Calculated properties

We ran vdW-DF-C09 on In2GaAlSbAs3 (Cm) and found that its excess enthalpy over a mechanical mixture of R3m In2GaAlSb4 and R3m In2GaAlAs4 is 0.956 meV/atom. When PbFCl-type BiBrO is calculated with PBE+D3(BJ), the unit-cell edge length a is 3.936 angstrom, the cell length c is 8.113 angstrom, the density ρ is 8.055 g/cm^3, the nearest-neighbor distance averaged over all atoms is 2.620 angstrom and the mean interatomic distance between bromine and its 18 nearest neighbouring atoms is 3.626 angstrom. In the lab, it shows a = 3.93 Å (tP6) and a density of 8.082 g/cm³ (tetragonal, 288 K). We ran DFT-PBEsol on Ga2InAsSb2 (I-4m2) and found that its V/N is 22.9 Å³/atom. When In2Te5 (Cmc21) is calculated with r²SCAN+D4 (remark: doubtful: it includes the strain energy of another functional's geometry), the E_form is -0.31 eV atom⁻¹. Measurements on In2Te5 (phase not stated) find a formation enthalpy of -175.3 kJ/mol, or -0.2596 eV/atom (298.15 K). When alpha-CTa2 (P-3m1) is calculated with DFT-PBE, the unit-cell edge length a is 3.123 angstrom, the cell length c is 4.964 angstrom, the density ρ is 14.81 g/cm^3, the nearest-neighbor distance averaged over all atoms is 2.198 angstrom and the smallest interatomic separation is 2.198 angstrom. Measurements on it find a = 3.097, c = 4.94 Å and a density of 15.2 g/cm³. We ran PET-OMat-S (machine-learned potential) on MnFeRh2 (Fm-3m) and found that its E_form is -0.10 eV atom⁻¹. When the (001) surface plane of rock-salt InN (thickness t = 13.9 Å) is calculated with DFT-PBEsol, the work function is 4.32 eV. We ran DFT-r2SCAN on a neutral vacancy on the O sublattice (next to 1 Mo) in ordered W0.5Mo0.5O3 (P4mm) (32 atoms per supercell) (remark: doubtful) and found that its net μ_spin per cell is 0.443 μB and its maximum site-projected spin moment is 0.182 μB.